Computed values

formula  symmetry  system  functional  remark  total magnetic moment per cell [Bohr magnetons]  largest atomic spin magnetic moment [Bohr magnetons]
Ga3Al4P6As  R3m  Ge substituting for Ga (next to 4 P), 1 in 9  WC  doubtful  0.001  0.000